Calculated properties

When a Ga atom (bonded to 5 O; 3.93 Å from the defect) at an O vacancy (charge 0; the missing O was bonded to 1 In, 2 Ga and 1 Zn; nearest metals In at 1.6 Å, Ga at 1.7 Å, Ga at 2.3 Å, Zn at 2.8 Å and Ga at 3.4 Å) in a-InGaZnO (In:Ga:Zn = 2:3:1) is calculated with r²SCAN (remark: not checked against measurements; a learned potential made the glass; with the core hole its sign may differ), the Ga 1s binding energy shift without final-state effects, relative to the Ga average in the defect-free film is -0.45 eV and the initial-state Ga 1s core-level binding energy shift relative to the same atom in the defect-free structure is 0.07 eV.
We ran rev-vdW-DF2 on Hf(HCl)(NH)Cl₃ adsorbed on the Hf/N termination of HfN(100) (remark: this method missed its lab check; some starts fell apart, so it may be short-lived) and found that its formation energy w.r.t. Hf(s) + HCl(g) + NH₃(g) + H₂(g) is -9.45 eV.